{"formula": "the gas-phase dissociative ionization e⁻ + IrH(PF3)2 → Ir(PF3)2 + H⁺ + 2 e⁻", "xc": "ωB97M-V//ωB97X-D3(BJ)", "remark": "not checked against measurements", "thermodynamic energy threshold E_thr at 0 K [eV]": 16.71}